Q: What does HSE06 give for Se5 Te1 Zn6 (C2, #5)?
A: The median photon energy hν for optical transitions is 5.232 eV.

Task: estimate the HSE06 result for a Mo1 O6 Rh2(001) slab (P4_2/mnm, #136) (9.0 Å thick).
Answer: E_vac − E_VBM 4.35 eV

Task: estimate the vdW-DF3-opt2 result for the (001) surface of CrB-type SrGe (Cmcm) (18.6 Å film) (remark: doubtful: it includes the strain energy of another functional's geometry).
Answer: surface energy σ 0.69 J/m²

Q: What does vdW-DF3-opt1 give for lead replacing niobium (Pb_Nb) in Nb1 Pt2 (Immm, #71) (1 out of 9)?
A: The DOS near E_F (about ±0.4 eV) is 0.618 states/eV per atom.